{"formula": "BaMg(CO3)2", "sg": "R-3m", "xc": "r²SCAN", "magnetic moment [μ_B/atom]": 0.00}